trigonal Ti$_2$VS$_2$Se$_4$ (P3m1), +1.5% axial strain in the [1$\bar{1}$00] direction by PBE+D3(BJ) -> mean lateral strain ε$_{lat}$ -0.340 %
rhombohedral MgScGaO$_4$ (R3m), +4.5% axial strain in the [0001] direction by DFT-PBE -> mean lateral strain ε$_{lat}$ -1.175 %
trigonal ordered Bi$_2$Se$_{0.75}$S$_{0.25}$ (P3m1), +2.4% axial strain in the [0001] direction by DFT-PBE -> mean lateral strain ε$_{lat}$ -0.678 %
ReW2O9 (P-3m1), -1% uniaxial strain along [11-20] by DFT (LDA) -> mean lateral strain ε$_{lat}$ 0.357 %